Calculated properties

Calculations on the etch reaction PdCl2(s) + 2 HBr(g) → PdBr2(g) + 2 HCl(g) of PdCl2 (bulk) (Pnnm) with HSE06-D3(BJ)//r2SCAN+rVV10 (remark: only r2SCAN+rVV10 has a lab check's verdict; another spin state is close in energy) yield an overall reaction energy, normalised to the number of atoms removed of 2.49 eV.
With binary-encounter-Bethe (BEB) theory on G0W0 levels//ωB97X-D3(BJ), we obtain for gaseous FeBr(CO)3 (name: bromotricarbonyliron) (remark: not checked against measurements; a ground state's spin is unsure) a total electron-impact ionization cross section Q_ion(10 eV) of 0.279 Å², a total electron-impact ionization cross section Q_ion(12 eV) of 1.20 Å², a total electron-impact ionization cross section Q_ion(15 eV) of 2.60 Å², a total electron-impact ionization cross section Q_ion(20 eV) of 5.31 Å², a total electron-impact ionization cross section Q_ion(30 eV) of 10.2 Å² and a total electron-impact ionization cross section Q_ion(50 eV) of 14.8 Å².